Simulation summary

DFT-r2SCAN gives a Zr dopant on a La site in LaPdSn (space group Pnma) (1 out of 8) a substitution energy of 1.17 eV.
DFT-PBEsol predicts that the (110) surface plane of SnCoGe (space group F-43m) (slab thickness = 18.7 Å) has a surface energy of 1.11 J/m².
DFT-r2SCAN gives Ta substituting for Hf (next to 3 N) in Hf3Zr3CN3 (space group Cm) (1 in 9) a lattice constant a of 5.617 Å, a lattice constant b of 3.243 Å, a lattice constant c of 15.80 Å, a mean distance from the doped site to its 3 nearest neighbours of 2.246 Å and a change in volume per atom of -0.935 %.
DFT-r2SCAN gives a (11-20)-oriented film of NiSn (t ≈ 14 Å, outermost Sn atoms replaced with Sb) (remark: doubtful) a density of states within about 0.2 eV of the Fermi level of 0.601 states/eV per atom.
DFT-HSE06 gives the (100) surface of CuInTe2 (space group Pmn21) (6.6 Å film) an electron affinity of 4.08 eV.
DFT-HSE06 predicts that Ba2CuO2F2 (space group I4/mmm) has a density of states within about 0.4 eV of the Fermi level of 0.091 states/eV per atom.
r²SCAN+D3(BJ)-ATM+SOC predicts that HgZn2SSe2 (space group Imm2) has a mean electron effective mass of 0.09 electron masses.
vdW-DF2 gives SnSiGe2 (space group Pmc21) a computed band gap of 0.00 eV.